DFT results

NiCuIn4, (101) film, about 7 Å thick ({111} on the underlying cubic axes), with Al for the outermost In by optPBE-vdW → density of states within about 0.2 eV of the Fermi level 0.339 states/eV per atom
In₆Mg₅Sr, thin (010)-oriented layer, ~7 Å slab cut parallel to {110} of the tetragonal parent structure, with Sn occupying the outermost In sites by DFT-r2SCAN (remark: doubtful) → density of states within about 0.2 eV of the Fermi level 0.505 states/eV per atom
HfCoAl (P-62m), (10-10) surface, 5.9 Å film by r2SCAN+rVV10 (remark: doubtful) → density of states within about 0.2 eV of the Fermi level 0.887 states/eV per atom
HfTe2 (R-3m), sheet, 2 layers by DFT (LDA) → density of states within about 0.2 eV of the Fermi level 0.261 states/eV per atom